At the r2SCAN+rVV10 level, an unsupported (001) nanosheet comprising 6 cationic layers of orthorhombic Pca21-ZrO<sub>2</sub> (c as the polar axis, 1×2 supercell of area 53 Å², positive and negative faces capped with 2 OH⁻ and 2 H⁺ respectively, 1 Zr replaced by Hf in the cation layer nearest the negative face) (remark: this method missed its lab check) shows a segregation energy from the film's middle (negative if favorable) of 0.051 eV per Hf. At the r2SCAN meta-GGA level, an In atom (bonded to 5 O; to 6 O without the defect; 2.55 Å from the defect) at an O vacancy holding one H (charge +1; as H on metal; the missing O was bonded to 2 In and 2 Ga; nearest metals Ga at 1.9 Å, In at 2.3 Å, Ga at 2.4 Å, In at 2.5 Å and Ga at 3.4 Å) in amorphous In-Ga oxide (In:Ga = 3:1) (remark: not checked against measurements; a learned potential made the glass; the structure isn't a minimum in HSE06; includes a lasting rearrangement of the glass; without the cell's charged background, about 0.2 eV higher per unit of positive charge; with the core hole its sign may differ) shows an initial-state contribution to the In 1s binding energy shift from the average over In atoms in the defect-free film of 0.20 eV and a ΔE<sub>B</sub>(In 1s, initial state) with respect to the same site in the defect-free cell of 0.29 eV. According to r2SCAN ΔSCF on r2SCAN+rVV10 geometries, an N atom (in C4H13N2OSn; bonded to 2 C and Sn) of the adsorbed product of the step O-Sn(NMe2)3* + H2O → O-Sn(NMe2)2(OH)* + HNMe2 (earlier: Sn(NMe2)4 binds at O-H and loses NMe2 as HNMe2) on OH-terminated m-HfO<sub>2</sub>(-111) (terminal OH: 2.3 nm⁻², bridging OH: 2.3 nm⁻²) (at a coverage of 0.76/nm²) (remark: not checked against measurements; the product may have lower forms) has a N 1s core-electron binding energy shift (ΔCEBE) relative to N attached to 2 C and one Sn in gaseous Sn(N(CH3)2)4 of -0.13 eV, an initial-state N 1s binding-energy shift vs. N bound to 2 C and Sn in gas-phase TDMASn of 0.69 eV and a final-state contribution to the N 1s core-level shift vs. N bonded to 2 C and Sn in gas-phase Sn(NMe2)4 of -0.82 eV. According to BEEF-vdW on rescaled rev-vdW-DF2 geometries, substitutional H on the Si site 4.5 Å below the Mo/Si-terminated (110) surface of tetragonal MoSi<sub>2</sub> (H in a side position in the vacancy, including vacancy formation) (remark: the same calculation in rev-vdW-DF2 missed its lab check on pure metals) has a substitution energy of H for Si, H from gaseous ½ H<sub>2</sub>, Si returned to solid Si of 2.49 eV. According to RPBE//rev-vdW-DF2, WCl<sub>5</sub>(g) + 5/4 Si<sub>2</sub>H<sub>6</sub>(g) = W(s) + 5/2 SiCl<sub>2</sub>(g) + 15/4 H<sub>2</sub>(g) (remark: this method missed its lab check, putting depositions too far uphill) has a reaction energy (electronic) of 0.18 eV, a reaction free energy at 200 °C with each gas at 1 bar of -2.47 eV, a reaction free energy at 300 °C with each gas at 1 bar of -2.96 eV and a reaction free energy at 400 °C with each gas at 1 bar of -3.46 eV. At the binary-encounter-Bethe (BEB) theory on G0W0 levels//ωB97X-D3(BJ) level, gaseous Hhfac (name: hexafluoroacetylacetone (enol)) (remark: this method missed its lab check) shows a maximum total EI cross section of 18.0 Å². According to r2SCAN meta-GGA, a pair made of the oxygen vacancy and a substitutional nitrogen impurity at the oxygen site in cubic scandium oxide (space group Ia-3) (charge state +1, C1 symmetry) has a length of the shortest N–Sc bond at the defect center of 1.995 Å and a total spin moment m<sub>spin</sub> of 0 μB. At the RPBE//r2SCAN+rVV10 level, the reaction WCl5 → WCl4* + Cl* (dissociative adsorption) on unpassivated Co(0001) surface (surface cell area 0.84 nm²) (remark: r2SCAN+rVV10 missed its lab check on barriers) shows a transition state energy with respect to the isolated reactants of -1.47 eV. At the r2SCAN on r2SCAN+rVV10 geometries level, reacted F2 (split into 2 × F (on Si)) on Cl/Si<sub>0.5</sub>Ge<sub>0.5</sub>(100)-(2×1) with two Cl per dimer, one on each atom (at a coverage of 0.82/nm²) (remark: one random arrangement of the alloy; other products may be lower) shows an adsorbate-induced vacuum level shift relative to the adsorbate-free surface of 0.07 eV. According to r2SCAN+rVV10 + harmonic transition-state theory on rescaled r2SCAN geometries and vibrations, chlorine hopping between interstitial positions in hexagonal niobium nitride (space group P-6m2) (Cl replacing N at rest, the N atom expelled, slowest in-plane direction of (001)) (remark: not checked against measurements; the small cell strains the interstitial, raising its energy; the small cell strains the saddle, raising its energy; a lower path may have been missed; most of the impurity would be trapped at vacancies, so a measured diffusivity would be lower; reaching this path from the most stable site may cost more) has a base-10 logarithm of the diffusivity D (m²/s) at 100 °C of -62.8, a base-10 logarithm of the diffusivity D (m²/s) at 400 °C of -37.8, a base-10 logarithm of the diffusivity D (m²/s) at 800 °C of -26.2, an Arrhenius activation energy E<sub>a</sub> of diffusion at 400 °C of 4.16 eV and a log10 of the diffusion pre-exponential factor D<sub>0</sub> (m²/s) at 400 °C of -6.6. At the HSE06 hybrid DFT level, a substitutional nitrogen impurity at the sulfur site in triclinic ordered GeSe<sub>0.75</sub>S<sub>0.25</sub> (space group P-1) (atomically ordered alloy, each species in equilibrium with its pure elemental phase) (remark: a lower state may be missing; not checked against measurements) shows a formation energy with the Fermi level at midgap of 1.67 eV, a lowest-formation-energy charge state at midgap of -1 e, a defect formation energy of the 0 charge state for E<sub>F</sub> at the valence band edge of 2.26 eV and a defect formation energy of the -1 charge state for E<sub>F</sub> at the valence band edge of 2.40 eV. At the r2SCAN on r2SCAN+rVV10 geometries level, reacted O3 (turned into HO3 (with H from the slab, on Ge)) on Ge(100)-(2×1), with one H on each dimer atom (coverage 0.78 per nm²) (remark: other products may be lower) shows an adsorbate-induced vacuum level shift relative to the adsorbate-free surface of 0.55 eV. At the harmonic transition-state theory on r2SCAN+rVV10//rev-vdW-DF2 level, the reaction CO* → C* + O* on Mo(110) precovered with 10.7 F per nm² (1.12 nm² cell) (remark: the same calculation in rev-vdW-DF2 missed its lab check on clean surfaces' barriers; the layer has a lower arrangement that the search missed; any barrier to entering the layer is left out) shows a log10 γ (reaction probability per gas-phase collision with the surface, no blocking by the layer, 300 °C) of 0.0. According to r2SCAN meta-GGA, Re on Mg's site in MgO (space group Fm-3m) (net spin 2 μB at charge +3 and 3 μB at charge +2) (remark: such energies were too low in their lab check) has a photon energy of vertical emission on electron capture at charge +3, if radiative of 4.12 eV and a vertical valence-band-to-defect transition energy, initial charge +3 of 1.57 eV. According to r2SCAN with semicore states, a Ga atom (bonded to 4 O at 1.84 to 1.88 Å) (the higher in coupling of 2 such) in amorphous gallium-zinc oxide (5:1 Ga:Zn) (quenched sample no. 3, free of defects) (remark: such values missed their lab check; a learned potential made the glass) has a C_Q(⁷¹Ga) of 26.9 MHz. At the r2SCAN with semicore states level, a Ga atom (bonded to 5 O at 1.84 to 2.22 Å) in amorphous In-Ga oxide (In:Ga = 1:2) (defect-free, quenched sample 4) (remark: such values missed their lab check; a learned potential made the glass) shows a C_Q(⁷¹Ga) of -19.2 MHz. At the harmonic transition-state theory on optB88-vdW//rev-vdW-DF2 level, the reaction Al(C2H5)2(hfac)* → Al(C2H5)(hfac)* + C2H5* on Al/Cu-terminated θ-CuAl2(101) (hfac: hexafluoroacetylacetonate) (remark: the same calculation in rev-vdW-DF2 missed its lab check on barriers; an earlier saddle may be higher; further bonds break past the saddle) shows a log10 k<sub>f</sub>(200 °C) in s⁻¹ of 9.1, a log10 k<sub>f</sub>(300 °C) in s⁻¹ of 9.9, a log10 k<sub>f</sub>(400 °C) in s⁻¹ of 10.4, a log10 of the reverse rate constant in s⁻¹ at 300 °C, per site at unit coverages of 5.0 and a log10 of the reactive sticking coefficient at 300 °C of 0.0. According to r2SCAN meta-GGA, tungsten diffusion via vacancies in cubic AlIr (space group Pm-3m) (on the Ir sublattice, in a pair with one Ir vacancy) (remark: not checked against measurements; the ideal crystal is unstable in this method; may not be converged with the cell's size; a structure wasn't relaxed in its final electronic state) has a solute–vacancy binding energy (positive = attractive) of -0.37 eV. According to LAK ΔSCF on r2SCAN geometries, an O atom (bonded to 1 Mg at 1.92 Å, 1 Hf at 1.95 Å and 1 Ti at 1.96 Å; bonded to the added Mg; 2.0 Å into the monoclinic HfO2(010) from the electrode's outer plane) at Mg on Hf's site (3.2 Å into the monoclinic HfO2(010) from the electrode's outer plane) in a stack of (010)-oriented monoclinic HfO<sub>2</sub> between two (001)-oriented TiN electrodes (remark: atoms' shifts narrowly missed their lab check; one small model of the interface; the stack has a lower, rebuilt form) has an O 1s binding energy shift with respect to the same atom without the defect of -0.77 eV. At the r2SCAN+rVV10 level, anatase-phase TiO<sub>2</sub> in which 1 Al and 1 V replace Ti atoms in a cell of 16 formula units (most stable of the arrangements considered, mechanically free, symmetry Pm) (remark: not checked against measurements) shows a min. lattice const. of 3.760 Å, a median of the lattice constants a, b and c of 3.765 Å, a largest lattice constant of 9.477 Å, a V per formula unit of 33.54 Å^3 and a largest deviation of an atom from its ideal position of 0.15 Å. According to binary-encounter-Bethe (BEB) theory on G0W0 levels//ωB97X-D3(BJ), gaseous BEt (name: ethylboron) (remark: not checked against measurements) has a total electron impact ionisation cross-section at 10 eV of 0.274 Å², a total electron impact ionisation cross-section at 12 eV of 0.694 Å², a total electron impact ionisation cross-section at 15 eV of 1.45 Å², a total electron impact ionisation cross-section at 20 eV of 3.27 Å², a total electron impact ionisation cross-section at 30 eV of 5.88 Å² and a total electron impact ionisation cross-section at 50 eV of 7.85 Å². According to r2SCAN on HSE06 geometries, a pair made of a substitutional calcium impurity at the aluminum site and a substitutional carbon impurity at the nitrogen site in 2H-aluminum nitride (charge +1, spin 1/2, about Cs symmetry, nucleus: Al with 4 N at 1.86 to 1.94 Å, 1.94 Å from the atom with the most spin) (remark: this charge is never the stable one; the isotropic part lacks core polarization) has an a<sub>iso</sub>(²⁷Al) of -21.3 MHz and a ²⁷Al dipolar hyperfine coupling b (A<sub>∥</sub> = a<sub>iso</sub> + 2b) of 0.70 MHz. According to r2SCAN meta-GGA, an extra W atom in hydrogenated amorphous silicon carbonitride (SiCN:H) with 39% H (charge +1, mean over cells' lowest sites) (remark: the glass is a bond-switching model) has a Q<sub>B</sub>(W) of 1.43 e and a total magnetization of 1 μB. According to r2SCAN on r2SCAN+rVV10 geometries, a surface Si atom (bonded to 3 Si, and to F of the adsorbate; 2.8 Å below the adsorbate-free surface's top heavy atom) beside reacted NF3 (split into N (on Si) and 3 × F (on Si)) on NH<sub>2</sub>/H-terminated Si(100)-(2×1) (one of each per dimer, all NH<sub>2</sub> on the same side of the dimer row) (at a coverage of 0.85/nm²) (remark: other products may be lower) has an atoms-in-molecules (AIM) charge on Si in the ground state of 0.80 e and a q<sub>Bader</sub>(Si) with the core hole (hole charge included) of -0.26 e. According to r2SCAN meta-GGA, Si on Ge's site in α-quartz GeO2 (space group P3121) (charge 0, C2 symmetry, local vibrational mode: the 4th highest of 10, mostly of atoms other than the defect's Si) (remark: may lie within the host's longitudinal optical band) has a fraction of the mode's kinetic energy on an O atom 1.63 Å from the defect's Si (larger fraction of 2 such atoms) of 0.33, a KE(O)/KE(mode) for O at 1.63 Å from defect Si (lower ratio of 2 such atoms) of 0.23, a fraction of the mode's kinetic energy on an O atom 1.62 Å from the defect's Si (larger fraction of 2 such atoms) of 0.22 and a KE(O)/KE(mode) for O at 1.62 Å from defect Si (lower ratio of 2 such atoms) of 0.17. According to HSE06 on r2SCAN geometries, an O atom (bonded to 4 Zn; 2.51 Å from the defect) at interstitial H (charge +1; as a hydroxyl; nearest metals In at 2.5 Å, Zn at 2.6 Å, In at 2.6 Å, Zn at 2.7 Å and Zn at 2.8 Å) in a-In–Ga–Zn–O with cation ratio In:Ga:Zn = 2:1:3 (remark: such values missed their lab check; a learned potential made the glass) has a ¹⁷O QCC (C_Q) of -2.28 MHz. According to r2SCAN+rVV10, Ta_4/TiO<sub>2</sub>(110) (rutile, clean surface) (no chemical reaction with the support) (remark: this method missed its lab check; rests on an intact structure that is metastable against reacting with the surface; depends on the slab's thickness) has a ΔE(upright or heaped − flat-lying) of 2.33 eV. At the HISS level, a C vacancy with added 4 H near the interface of SiO2 on the polar faces of 4H-SiC (3.8 Å into the 4H-SiC from its (0001) silicon-face interface with SiO<sub>2</sub> (interface 1)) (remark: one site in one model; not checked against measurements) shows a passivation energy E<sub>pass</sub> vs. H<sub>2</sub> molecules at E<sub>F</sub> = E<sub>v</sub> + E<sub>g</sub>/2 of 4H-SiC (exothermic if negative) of -0.88 eV. According to DFT (PBEsol), Ir self-diffusion along the coincidence interface of Ir(111) with O-terminated α-quartz SiO2(0001) (13:4 surface unit cells, twist angle 13.9°, in-plane strain in SiO<sub>2</sub> of -0.4% and -0.4%) (remark: the same calculation in r2SCAN missed its lab check; an idealized interface; metastable, as the host can rebuild around the defect) has a vacancy migration barrier along [-101] (Ir vacancy) of 2.31 eV, a vacancy migration barrier along [1-21] (Ir vacancy) of 2.31 eV, an activation energy for Ir self-interstitial migration along [-101] of 1.93 eV and an activation energy for Ir self-interstitial migration along [1-21] of 1.93 eV. At the harmonic transition-state theory on r2SCAN+rVV10//rev-vdW-DF2 level, SiH<sub>3</sub>Cl* → SiH<sub>3</sub>* + Cl* over Si-terminated tetragonal WSi<sub>2</sub>(112) in the presence of 9.6 CO per nm² (1.24 nm² surface supercell) (remark: the same calculation in rev-vdW-DF2 missed its lab check on clean surfaces' barriers; the surface itself rearranges; the layer rearranges into a lower form than its reference; an adsorbed state may be short-lived; the layer has a lower arrangement that the search missed; counts from the reactant's rearranged layer; the top may be too high, as its layer is in a higher form than the reactant's; the search may have missed a lower arrangement of the layer; may include a further rebuilding of the surface; the layer is metastable) shows a log10 k<sub>f</sub>(200 °C) in s⁻¹ of -2.0, a log10 k<sub>f</sub>(300 °C) in s⁻¹ of 0.4 and a log10 k<sub>f</sub>(400 °C) in s⁻¹ of 2.1. At the HSE06 hybrid DFT level, Ge on Al's site next to Zr on Al's site in alpha-Al2O3 (space group R-3c) (charge -1, spin 1/2, about C3 symmetry, nucleus: O with 2 Al at 1.78 to 1.79 Å and 1 Zr at 2.02 Å, 2.63 Å from the atom with the most spin, mean of 3 alike) shows a ¹⁷O hyperfine coupling (A<sub>xx</sub> + A<sub>yy</sub> + A<sub>zz</sub>)/3 of 0.63 MHz, a ¹⁷O anisotropic HFCC A<sub>aniso</sub> (A∥ = A<sub>iso</sub> + 2A_aniso) of -2.59 MHz, an electric quadrupole interaction constant eQV_zz/h of O-17 of -3.62 MHz, an EFG asymmetry parameter η of 0.47, a net unpaired spin inside the atomic Voronoi polyhedron of 0.019 electrons and a p-orbital spin population in the atom's PAW sphere of 0.007 electrons. According to optB88-vdW on rev-vdW-DF2 geometries, an ordered monolayer of the thiol C11H24OS (R-SH → RS* + H*, R = 11-hydroxyundecyl, H* on a surface anion) on pristine (10-10) surface of wurtzite ZnO (remark: this kind of calculation missed its lab check) has a molecular areal density of lowest energy per molecule (candidates 2.98, 3.98 and 4.47) of 2.98 molecules/nm².